compound; case; method; single-atom spring constant k_max along the stiffest direction with all other atoms clamped [eV/Å²]; self-force constant along the middle principal axis with the rest of the lattice frozen [eV/Å²]; minimum principal value of the onsite force-constant tensor Φii (all other atoms clamped) [eV/Å²]
hexagonal boron nitride; O(N)–V(B) pair, at the measured lattice, charge -1, C2v symmetry, atom: the defect's O, with 2 B as neighbours; DFT (r2SCAN); 57.1; 28.0; 4.36